Simulation summary

With DFT-r2SCAN, we obtain for MgZn7O8 (Cm) a shear modulus of 43 GPa and a Young's modulus of 117 GPa.
Calculations on Cu2ZnSnSe2S2 (Fmm2) with DFT-r2SCAN yield a shear modulus of 29 GPa and a Young's modulus of 77 GPa.
Calculations on Na3Sr3GaAs4 (P63mc) with DFT-r2SCAN yield a shear modulus of 23 GPa and a Young's modulus of 58 GPa.
Calculations on NaCu3F7 (C2/c) with r2SCAN+U+rVV10 yield a shear modulus of 32 GPa and a Young's modulus of 84 GPa.
With r2SCAN+rVV10, we obtain for Tl2SnF6 (P-3m1) a shear modulus of 14 GPa and a Young's modulus of 38 GPa.
With DFT-r2SCAN, we obtain for KMgP (P63/mmc) a shear modulus of 22 GPa and a Young's modulus of 54 GPa.
With DFT-r2SCAN, we obtain for Sc2Se3 (Fddd) a shear modulus of 35 GPa and a Young's modulus of 87 GPa.
With DFT-r2SCAN, we obtain for Hf3ZrO (Cm) a shear modulus of 64 GPa and a Young's modulus of 166 GPa.
Calculations on Na2Mn2S3 (C2/c) with DFT-r2SCAN yield a shear modulus of 19 GPa and a Young's modulus of 49 GPa.
Calculations on ErSi (Cmcm) with DFT-r2SCAN yield a shear modulus of 72 GPa and a Young's modulus of 175 GPa.
With DFT-r2SCAN, we obtain for RbNa2BO3 (Pmmn) a shear modulus of 22 GPa and a Young's modulus of 59 GPa.
Calculations on Zr2Mn3Ni (P63/mmc) with DFT-r2SCAN yield a shear modulus of 77 GPa and a Young's modulus of 187 GPa.
Calculations on tetragonal KN3 with DFT-r2SCAN yield a shear modulus of 14 GPa and a Young's modulus of 35 GPa.
With DFT-r2SCAN, we obtain for NbFeSi (Pnma) a shear modulus of 106 GPa and a Young's modulus of 267 GPa.
Calculations on Zr5NbC6 (C2/m) with DFT-r2SCAN yield a shear modulus of 185 GPa and a Young's modulus of 444 GPa.
With DFT-r2SCAN, we obtain for Ti3Be2Si3 (Cmcm) a shear modulus of 111 GPa and a Young's modulus of 266 GPa.
Calculations on Heusler Rh2MnSn (Fm-3m) with DFT-r2SCAN yield a shear modulus of 69 GPa and a Young's modulus of 185 GPa.
Calculations on CuBSeS (I212121) with DFT-r2SCAN yield a shear modulus of 60 GPa and a Young's modulus of 151 GPa.
With r2SCAN+U, we obtain for YCu2O4 (C2/c) a shear modulus of 72 GPa and a Young's modulus of 191 GPa.
Calculations on CaPb2Sb2 (R-3m) with r2SCAN+rVV10 yield a shear modulus of 21 GPa and a Young's modulus of 53 GPa.
Experimentally, Ca2FeAlO5 (Ima2) has a Young's modulus of 125 GPa. Calculations on brownmillerite (Ca2FeAlO5) with DFT-r2SCAN yield a shear modulus of 72 GPa and a Young's modulus of 185 GPa.
With r2SCAN+rVV10, we obtain for ordered Sb2Te1.5Se1.5 (R3m) a shear modulus of 20 GPa and a Young's modulus of 51 GPa.
Calculations on V6AlGe (Pm-3) with DFT-r2SCAN yield a shear modulus of 56 GPa and a Young's modulus of 153 GPa.
Calculations on La2Cu6P5 (I4/mmm) with DFT-r2SCAN yield a shear modulus of 43 GPa and a Young's modulus of 113 GPa.